r²SCAN run on HfZn2Ga5 (space group C2/m) finished: R at λ = 450 nm = 68 %, R at λ = 550 nm = 66 %, R at λ = 633 nm = 66 %, R at λ = 650 nm = 67 %